Computed values

r2SCAN+rVV10 shifted to the HSE06 gap predicts that C7H4N4O3Zn [No. 14] has a RI (long-wavelength limit) of 1.82, an ε_∞ of 3.30, a 589 nm refractive index of 1.86, a double refraction at long wavelengths of 0.414, a birefringence at a wavelength of 589 nm of 0.463 and a ν_d of 24.